Simulation summary

[HSE06 ΔSCF on r2SCAN+rVV10 geometries] Al2O3(0001) (α phase, clean surface), surface Al atom (bonded to 3 O, and to I of the adsorbate; 0.5 Å above the adsorbate-free surface's top heavy atom) beside reacted HI (split into I (on Al) and H (on O)), surface coverage 0.73 nm⁻² (remark: its lab check passed, but had no case like this; other products may be lower): core-level Al 2p3/2 binding-energy shift (relative to the substrate's own line) = -0.02 eV